DFT results

Q: What does PBE0-D3(BJ)//ωB97X-D3(BJ) give for the gas-phase oxidative addition of HCl to RhH(CO)3 to form RhH2Cl(CO)3 (remark: the same calculation in ωB97M-V missed its lab check on transition metals' reaction enthalpies)?
A: The enthalpy change from reactants to products at 298 K is -26.0 kJ/mol.

Q: What does ωB97M-V//PBE0-D3(BJ) give for the gas-phase reaction Sr(NEt2)2 → Sr(NHEt)(NEt2) + C2H4 (remark: not checked against measurements)?
A: The reaction enthalpy change, ΔH_rxn (298 K) is 83.6 kJ/mol, the ΔGr at 298 K and 1 bar is 37 kJ/mol, the ΔGr at 500 K and 1 bar is 4 kJ/mol and the ΔGr at 700 K and 1 bar is -28 kJ/mol.

Task: estimate the ωB97M(2)//PBE0-D3(BJ) result for the gas-phase reaction SiH3Me + H2O → SiH3(OH) + CH4.
Answer: reaction enthalpy change, ΔH_rxn (298 K) -86.0 kJ/mol

Task: estimate the CCSD(T)//ωB97X-D3(BJ) result for the gas-phase reaction HF + Si(OH)(OSiH3)3 → H2O + SiF(OSiH3)3 (second reactant: a molecular model of a lone silanol; surface modeled: silica) (remark: not checked against measurements).
Answer: enthalpy change from reactants to products at 298 K -38.6 kJ/mol

Q: What does PW6B95-D3(BJ)//ωB97X-D3(BJ) give for the gas-phase reaction HF + Si(OH)3(Si(OH)3) → SiH(OH)3 + SiF(OH)3 (second reactant: a molecular model of an oxygen vacancy, which is an Si-Si bond; surface modeled: silica) (remark: not checked against measurements)?
A: The enthalpy change from reactants to products at 298 K is -173.1 kJ/mol.

Task: estimate the r2SCAN-D4//PBE0-D3(BJ) result for the gas-phase reaction SnMe3(NiPr2) → SnMe3(NHiPr) + propene (remark: not checked against measurements).
Answer: reaction enthalpy change, ΔH_rxn (298 K) 60.8 kJ/mol

Task: estimate the PW6B95-D3(BJ)//ωB97X-D3(BJ) result for the gas-phase reaction WCl5 + Si(OH)(OSiH3)3 → W(OH)Cl4 + SiCl(OSiH3)3 (second reactant: a molecular model of a lone silanol; surface modeled: silica) (remark: not checked against measurements; strong spin-orbit coupling is left out).
Answer: enthalpy change from reactants to products at 298 K 3.4 kJ/mol

Task: estimate the PBE0-D3(BJ) result for the gas-phase reaction MoO2Br2 → MoO2Br + Br (remark: not checked against measurements).
Answer: molar enthalpy of reaction at 298 K 350.4 kJ/mol and ΔS at 298 K and 1 bar 148 J/(mol K)